* trigonal RbSrRhF₆ (P312): r2SCAN meta-GGA volume 17.3 Å³/atom
* tetragonal CaY₂Pt₃ (P4/mmm): optB88-vdW volume 21.4 Å³/atom
* Al4La (I4/mmm): PET-MAD-S 1.6 (machine-learned potential) volume 21.0 Å³/atom
* monoclinic Al₂SSe₂ (Cm): DFT (PBEsol) volume 23.4 Å³/atom
* tetragonal B₇N₄Sb₃ (I4̄m2): PET-OMat-S (machine-learned potential) volume 11.2 Å³/atom
* Ni2CuZn5 (I4/mmm): DFT-LDA volume 11.8 Å³/atom
* ScBiS3 (R3c), -0.8% uniaxial strain along [1-100]: r2SCANh volume 23.9 Å³/atom
* orthorhombic Ag₂HgSiSe₂Te₂ (Fmm2): PET-OMAD-S (machine-learned potential) volume 27.9 Å³/atom
* tetragonal Ti₂RhNi (P4/mmm): r2SCAN meta-GGA volume 14.0 Å³/atom
* orthorhombic In₄BPAs₄ (Imm2): r2SCAN meta-GGA volume 24.6 Å³/atom
* cubic Zr₃MnO (Pm3̄m): SCAN+rVV10 volume 17.4 Å³/atom
* orthorhombic SrZnPd₄ (Cmmm): vdW-DF2 volume 20.6 Å³/atom
* tetragonal MgTiGa₂ (P4/mmm): MS2 volume 16.2 Å³/atom
* trigonal GaAl₅PAs₅ (P3m1), (0001)-plane biaxial strain: -1.2%: PET-OMAD-S (machine-learned potential) volume 22.0 Å³/atom
* trigonal Hg₄Sn₃PbS₄ (P3m1): r2SCAN meta-GGA (remark: doubtful: it relaxed to a cell whose proportions differ from the given one's by over 8%) volume 27.8 Å³/atom
* trigonal Li₃Ag₂AuAt₆ (P31m): r2SCAN meta-GGA volume 37.3 Å³/atom
* MgIn2SnAs4 (I-42m), +1.5% biaxial strain in the (001) plane: DFT-LDA volume 27.5 Å³/atom
* rhombohedral ordered PtS₁.₇₅Te₀.₂₅ (R3m): DFT (PBEsol) volume 21.5 Å³/atom
* tetragonal ordered Hf₀.₅Zr₀.₅SnAs (P4mm): vdW-DF-cx volume 21.2 Å³/atom
* Li2MgZnAs2 (P-4m2): DFT-LDA volume 17.6 Å³/atom
* LiZrIrGe (F-43m): r2SCAN meta-GGA volume 15.3 Å³/atom
* cubic MnRhPtZn (F4̄3m): r2SCAN-L volume 14.2 Å³/atom
* tetragonal ordered Cs₀.₅Na₀.₅MgSb (P4mm): PET-MAD-S 1.6 (machine-learned potential) volume 34.0 Å³/atom
* tetragonal Bi₂OS₂ (P4/nmm), (110)-plane biaxial strain: -3%: HSE06+D3 volume 20.5 Å³/atom